First-principles data

According to HSE06 on r²SCAN+rVV10 geometries, Hf0.5Zr0.5O2:(Ga,Nb) in the polar Pca2₁ phase, on 12.5% and 12.5% of cation sites respectively (stress-free, one quasi-random Hf12Zr12Ga4Nb4O64 cell, uniform polarization reversal through the tetragonal structure) (remark: not checked against measurements; the tetragonal structure is distorted) has an activation barrier for ferroelectric switching of 10.1 meV per formula unit.